FeSbV [P6$_{3}$/mmc, no. 194] by MS-PBEl => average DOS within approximately ±0.2 eV of the Fermi level 0.907 states/eV per atom